In2Ga3P5 (R3m) / PBEsol0 / calculated direct band gap 2.279 eV; vs measured: Ga0.6In0.4P (alloy, F-43m): optical gap = 1.85 eV (continuous film 3-3.5 nm thick on GaP(111), ion-implanted and annealed, light absorption edge extrapolation)